Calculated properties

At the revTPSS level, FeCo<sub>2</sub>B (Pnma, orthorhombic) shows a formation energy of -0.24 eV atom⁻¹.
At the r2SCAN level, LaFeGeSi (Cmcm, orthorhombic) shows a formation energy of -0.54 eV atom⁻¹.
At the r2SCAN+rVV10 level, Mg3Pd3Bi4 (R3m) (no spin) shows a formation energy of -0.37 eV atom⁻¹.
At the r2SCAN level, RuWO<sub>4</sub> (P-42<sub>1</sub>m, tetragonal) shows a calculated direct gap E<sub>g</sub>^dir of 0.53 eV.
At the r2SCAN+rVV10 level, LaVP<sub>2</sub> (P4/nmm, tetragonal) shows a largest atomic magnetic moment of 1.54 μ_B, a magnetisation μ<sub>0M</sub> of 0.27 T, an unsigned degree of spin polarisation at E<sub>F</sub> of 92 % and a FM stabilisation energy against the most favourable competing order of 29 meV per magnetic atom.
According to r2SCAN, Gd<sub>3</sub>Nb<sub>4</sub>O<sub>3</sub> (Cm, monoclinic) (remark: the magnetic order is undecided) has a largest atomic magnetic moment of 7.72 μ_B, a magnetisation μ<sub>0M</sub> of 0.64 T, an unsigned degree of spin polarisation at E<sub>F</sub> of 5 % and a FM stabilisation energy against the most favourable competing order of -3 meV per magnetic atom.
At the r2SCAN level, Sn5C (Pmma) shows a formation energy of 0.08 eV atom⁻¹.
According to r2SCAN, U<sub>2</sub>Os<sub>3</sub>Si(10-12) surface (P6<sub>3</sub>/mmc, hexagonal) has a work function of 3.36 eV.
According to r2SCANh, AgSbO3 (Fd-3m) has a magnetic moment per atom of 0.00 μB/atom.
At the r2SCAN level, MgWAg<sub>2</sub> (P4/nmm, tetragonal) shows a formation energy of 0.14 eV atom⁻¹.
According to r2SCANh, Na<sub>2</sub>MgMn<sub>2</sub>P<sub>2</sub>F<sub>2</sub> (Cmce, orthorhombic) has an energy gap at the r²SCANh level of 1.63 eV and an E<sub>g</sub>,dir − E<sub>g</sub> (r2SCANh) of 0.00 eV.
At the PBEsol level, LiNiMo<sub>2</sub>N<sub>4</sub> (Pbcm, orthorhombic) shows an atomic volume of 9.1 Å³/atom.